DFT results

formula  symmetry  system  theory  remark  result
WTiO4  Cmmm  +3.38% shear strain between [100] and [010]  PET-OMat-S (machine-learned potential)  doubtful: it relaxed to a cell whose proportions differ from the given one's by over 8%  energy relative to the unstrained cell 1.624 meV/atom; shear stress 1.308 GPa
ordered NiSi0.25Ge0.75  Pm, monoclinic  -2.25% (010) biaxial strain  SevenNet-l3i5 (machine-learned potential)  -  energy relative to the unstrained cell 4.667 meV/atom; mean in-plane stress, positive in tension -2.638 GPa
Hf2W2AlC3  P-3m1  +3% biaxial strain in the (0001) plane  r2SCAN  doubtful  energy relative to the unstrained cell 32.35 meV/atom
corundum-type rhodium sesquioxide  -  +1.5% (10-10) biaxial strain  MACE-MPA-0+D3(BJ) (machine-learned potential)  -  energy relative to the unstrained cell 4.372 meV/atom; mean in-plane stress, positive in tension 4.276 GPa
wurtzite aluminum arsenide  P6_3mc, hexagonal  -3% (10-10) biaxial strain  AM05  -  energy relative to the unstrained cell 19.13 meV/atom; mean in-plane stress, positive in tension -4.498 GPa
2H-tungsten diselenide  -  (0001)-plane biaxial strain: +3.6%, cell clamped out of plane  PET-OMat-S+D3(BJ) (machine-learned potential)  -  energy relative to the unstrained cell 34.67 meV/atom; mean in-plane stress, positive in tension 7.227 GPa
Fe-Co-Ni compound Fe4Co5Ni  P4/mmm, tetragonal  +3% axial strain along [100] at fixed cross-section  EAM (force field)  -  energy relative to the unstrained cell 6.312 meV/atom; uniaxial stress, positive in tension 5.836 GPa
strontium titanium tin oxide (Sr2TiSnO6)  I4/m, tetragonal  uniaxial strain ∥ [001]: -0.8%  CHGNet 0.3.0+D3(BJ) (machine-learned potential)  -  energy relative to the unstrained cell 0.511 meV/atom; uniaxial stress, positive in tension -1.571 GPa